Calculated properties

* 4H-SiC(0001), with one OH on each top Si atom, reaction O-H* + ZnEt2 → O-ZnEt* + C2H6 (first ligand exchange), 0.98 nm² cell: r²SCAN+rVV10 (remark: on the hexagonally stacked one of this polytype's two terraces) final-state Zn–O bond length (new bond) 1.86 angstrom